DFT results

| crystal | symmetry | functional | average volume of palladium atoms by Bader partitioning [Å3] | average volume of oxygen atoms by Bader partitioning [Å3] |
|---|---|---|---|---|
| palladium(III) oxide (Pd2O3) | Cmmm | r2SCAN | 13.0 | 10.2 |